- reaction H$_2$O* + Cl* → HCl* + OH* on Si-terminated CoSi$_2$(111): harmonic transition-state theory on r2SCAN+rVV10//rev-vdW-DF2 (remark: the same calculation in rev-vdW-DF2 missed its lab check on barriers; no saddle was found on the path) log10(k$_{rev}$/s⁻¹) at 300 °C, per site at unit coverages 13.1
- SiICH3(a) → SiCH3(a) + I(a) on the Si-terminated (112) face of the tetragonal polymorph of MoSi2: harmonic transition-state theory on optB88-vdW//rev-vdW-DF2 (remark: the same calculation in rev-vdW-DF2 missed its lab check on barriers; the surface itself rearranges; the saddle is mainly another motion than the bond's breaking) log10(k$_{rev}$/s⁻¹) at 300 °C, per site at unit coverages 8.9